Crystal	Case	Method	Remark	⁵⁹Co nuclear quadrupole coupling constant [MHz]
Si (silicon)	Co interstitial (Co(i)), charge +1, spin 1, about Td symmetry, nucleus: Co with 10 Si at 2.42 to 2.74 Å, part of the defect and with the most spin	PBEsol on HSE06 geometries	not checked against measurements	0.00